DFT results

compound & space group & system & functional & remark & result \\
\hline
CuIn & P4/mmm & optimized from a Cmmm geometry & DFT-LDA & doubtful & avg. Fermi velocity v$_{F}$ 10.78 10⁵ m/s \\
IrCu & Pm-3m & - & GGA-PBEsol & - & avg. Fermi velocity v$_{F}$ 3.293 10⁵ m/s; spin polarization around the Fermi energy -2.31 %; polycrystalline shear modulus in the Voigt-Reuss-Hill approximation 60.55 GPa; VRH Young's modulus 169.0 GPa; total energy with respect to the CuPt structure type 205.6 meV atom⁻¹; Poisson's ratio (Voigt–Reuss–Hill average) 0.396 \\
hafnium(III) nitride & P6$_{3}$/mmc & -3% (0001) biaxial strain & DFT-LDA & doubtful & avg. Fermi velocity v$_{F}$ 5.224 10⁵ m/s \\
CuHf & Pm-3m & - & RPBE & - & avg. Fermi velocity v$_{F}$ 2.441 10⁵ m/s; maximum spin magnetic moment on a single atom 0.000 Bohr magnetons \\
CdIn & P-6m2 & - & DFT-LDA & doubtful & avg. Fermi velocity v$_{F}$ 13.63 10⁵ m/s \\
HfTiN$_{2}$ & P-6m2 & - & GGA-PBE & doubtful & avg. Fermi velocity v$_{F}$ 4.033 10⁵ m/s \\
CoAgAl & I4mm & under uniaxial strain of +1.6% in the [001] direction, other dimensions fixed & r²SCAN & - & avg. Fermi velocity v$_{F}$ 4.652 10⁵ m/s \\
As & Pm-3m & - & DFT-LDA & - & avg. Fermi velocity v$_{F}$ 16.86 10⁵ m/s \\
titanium trialuminide & Pm-3m & at the lattice parameters of HfAl$_{3}$ & GGA-PBEsol & doubtful & avg. Fermi velocity v$_{F}$ 4.916 10⁵ m/s \\
GaAlNAs & R3m & at the lattice parameters of GaAlNP & GGA-PBE & doubtful & avg. Fermi velocity v$_{F}$ 5.998 10⁵ m/s \\
PtSTe & R3m & - & optB88-vdW & - & avg. Fermi velocity v$_{F}$ 2.995 10⁵ m/s \\
hcp Au & P63/mmc & +1.6% biaxial strain in the (11-20) plane, other dimensions held & DFT-LDA & - & avg. Fermi velocity v$_{F}$ 12.44 10⁵ m/s \\
CoNiPBr & P3m1 & - & DFT-LDA & - & avg. Fermi velocity v$_{F}$ 2.615 10⁵ m/s; maximum spin magnetic moment on a single atom 1.748 Bohr magnetons \\
PdPt$_{2}$ & P-3m1 & - & GGA-PBEsol & - & avg. Fermi velocity v$_{F}$ 3.546 10⁵ m/s; intraband plasma frequency ω$_{p}$ (isotropic average) 7.848 eV; ħω_p,ab 7.955 eV; bare c-axis plasma frequency ω$_{p}$,c 7.631 eV; ρ × λ (directional average) 4.011 10⁻¹⁶ Ω m²; ρλ perpendicular to the c-axis 3.993 10⁻¹⁶ Ω m² \\
titanium(III) nitride & P6$_{3}$/mmc & - & GGA-PBEsol & doubtful & avg. Fermi velocity v$_{F}$ 3.623 10⁵ m/s \\
BeMg & P-6m2 & at 8 GPa & DFT-LDA & doubtful & avg. Fermi velocity v$_{F}$ 8.480 10⁵ m/s \\
HfMoN2 & P-3m1 & - & r2SCAN+rVV10 & - & avg. Fermi velocity v$_{F}$ 4.124 10⁵ m/s \\
melonite (nickel ditelluride) & - & -1% (0001) biaxial strain & PBE+D3(BJ) & - & avg. Fermi velocity v$_{F}$ 6.432 10⁵ m/s; strain energy 1.944 meV atom⁻¹; average in-plane stress (tensile positive) -1.481 GPa \\
4H-metallic silver & P6$_{3}$/mmc & input structure in space group P63/mmc & GGA-PBEsol & doubtful & avg. Fermi velocity v$_{F}$ 13.68 10⁵ m/s \\
LuGdIn$_{2}$ & Fm-3m & - & LDA (VWN) & - & avg. Fermi velocity v$_{F}$ 3.816 10⁵ m/s; maximum spin magnetic moment on a single atom 6.952 Bohr magnetons \\
AuBiSe$_{2}$ & P3m1 & at the lattice parameters of AuBiS$_{2}$ & PBE+D3(BJ) & doubtful & avg. Fermi velocity v$_{F}$ 3.450 10⁵ m/s \\
Fe$_{2}$PtPd & Pmmm & - & GGA-PBEsol & doubtful & avg. Fermi velocity v$_{F}$ 4.167 10⁵ m/s \\
HfRuN$_{2}$ & P3m1 & at the lattice parameters of HfNbN$_{2}$ & GGA-PBE & - & avg. Fermi velocity v$_{F}$ 2.284 10⁵ m/s \\
CoNiGeSi & Pmm2 & - & GGA-PBEsol & - & avg. Fermi velocity v$_{F}$ 3.217 10⁵ m/s \\